V4NiGeC2 [P-6m2] by r2SCAN → width of hyperbolic range 0.00 eV, mean interband ε2 from 800 to 2500 nm 49
Pd3Mg4 [R-3] by r2SCAN → width of hyperbolic range 0.00 eV, mean interband ε2 from 800 to 2500 nm 27
Au5AgPd2 [Pbam] by r2SCAN → width of hyperbolic range 0.00 eV, mean interband ε2 from 800 to 2500 nm 15
Ga2PdNi2 [P4/mbm] by r2SCAN → width of hyperbolic range 0.00 eV, mean interband ε2 from 800 to 2500 nm 33